| Crystal | Symmetry | System | Theory | Remark | Formation energy [eV] |
|---|---|---|---|---|---|
| RuGa | P4/mmm | neutral Ru vacancy, under -1.5% of biaxial strain in the (001) plane, 32-atom cell, Ga-rich | SOGGA11 | doubtful: it includes the strain energy of another functional's geometry | -0.43 |